DFT results

Compound & Space group & Method & Result \\
\hline
Sr3Ag4Ge4 & Immm, #71 & r²SCAN & reflectance (450 nm) 38 %; reflectance (550 nm) 40 %; reflectance (633 nm) 40 %; reflectance (650 nm) 40 % \\
La4Pd12Zn & Im-3m & r²SCAN & elastic constant (C11) 171 GPa; elastic constant (C12) 94.1 GPa; elastic constant (C44) 30.7 GPa \\
Fr2KZrOF5 & I4mm & r²SCAN + spin-orbit coupling & valence split off energy 0.10 eV; valence spin splitting 1 meV; conduction spin splitting 0.00 meV \\
Sc2InC & R-3m, #166 & r²SCAN & interband ε2 (3 eV) 13; interband ε2 (5 eV) 6.9 \\
La3Zn & Immm & r²SCAN & reflectance (450 nm) 67 %; reflectance (550 nm) 68 %; reflectance (633 nm) 68 %; reflectance (650 nm) 68 % \\
Pb6(Te2O6)(TeO3)2Br4 & C2/m, #12 & r²SCAN & nearest neighbours (Te–O) 1.87 Å; nearest neighbours (Pb–O) 2.41 Å; nearest neighbours (Pb–Br) 3.35 Å \\
HfZrB3 & Cmcm, #63 & r²SCAN & nearest neighbours (B–B) 1.84 Å; nearest neighbours (Hf–B) 2.51 Å; nearest neighbours (Zr–B) 2.54 Å \\
Y2RhIrIn4 & Amm2, #38 & r²SCAN & unscreened plasma energy of free electrons 4.14 eV; least unscreened plasma energy over polarisations 3.89 eV; lowest plasmon 12.80 eV; sunlight absorbed by an opaque piece 44 %; daylight through a 10 nm film 28 %; width of hyperbolic range 0.00 eV \\
HfZrPd & P4/nmm, #129 & r²SCAN & nearest neighbours (Hf–Pd) 2.87 Å; nearest neighbours (Zr–Pd) 2.91 Å \\
Sc4CoPt2Zn & R-3m, #166 & r²SCAN & states at the Fermi level 0.41 per eV per atom \\
DyOs2 & P63/mmc, #194 & r²SCAN & mean Bader basin volume (Dy) 14.7 Å³; mean Bader basin volume (Os) 19.3 Å³ \\
PbIrCl6 & P-1, #2 & r²SCAN+rVV10 & distance to the next valence band of its spin 0.01 eV \\